Task: estimate the DFT-PBEsol result for sinoite (Si2N2O) (+2.4% biaxial strain in the (010) plane).
Answer: total energy per atom referenced to zero strain 14.13 meV per atom and mean in-plane stress σ_∥ (positive = tensile) 8.077 GPa